First-principles data

With r2SCAN+rVV10, we obtain for the reaction In-O + HBr → In-Br + H-O of one molecule with one In-O bond in In2O3 glass (site: 2.23 Å In–O bond (typical), attacked In CN 6 (O), leaving O with 4 In neighbours at 101°, 103° and 114° to the bond, end point of the reaction) (remark: a learned potential made the glass; other bonds change too; the molecule falls apart with no barrier; the attacked bond doesn't fully break; the gap nearly closes, so one determinant may be unreliable) a net charge on the attacked In by Bader partitioning of 1.92 e, a Bader charge q(O) of the leaving atom of -1.32 e, a net Bader charge on the reacting molecule's Br of -0.54 e and a QTAIM charge of the transferred H atom of 0.64 e.